Crystal; Case; Functional; Remark; Result
P substituting for Co at the coincidence interface of Si-terminated CoSi2(111) with bcc Ta(110); 1 solute per 1.22 nm², 5:8 surface unit cell match, twist angle 24.7°, Ta strain 0.5% and -1.5%; r2SCAN; "not checked against measurements; an idealized interface, with no sites tried inside the Ta"; minimum segregation energy over all sites, relative to a substitutional site in bulk CoSi2 (negative if bound) 0.24 eV
reaction Ta(CH3)3Cl2* + H* → Ta(CH3)2Cl2* + CH4* on Si-terminated TaSi2(10-12) precovered with 13.8 H per nm²; periodic surface cell of 1.53 square nanometres; optB88-vdW//rev-vdW-DF2; "the same calculation in rev-vdW-DF2 missed its lab check on clean surfaces' barriers; the surface itself rearranges; the layer rearranges into a higher form than its reference, and a lower one may exist"; activation barrier from reactants adsorbed at infinite separation 1.42 eV